Simulation summary

* Au5 Ca1 La4 (#123): DFT-LDA electronic density of states near the Fermi level (within about 0.2 eV) 0.857 states/eV per atom
* W2Al, (11-20) film, about 13 Å thick ({110} on the underlying cubic axes), with Ge for the outermost Al: DFT (r2SCAN) electronic density of states near the Fermi level (within about 0.2 eV) 0.484 states/eV per atom
* Sn1 Ti2 (#62), (0 0 1) slab, 12.8 Å thick film: DFT (r2SCAN) electronic density of states near the Fermi level (within about 0.2 eV) 1.080 states/eV per atom
* Ga3 Ir2 Pd1 (#123): OFR2 electronic density of states near the Fermi level (within about 0.2 eV) 0.243 states/eV per atom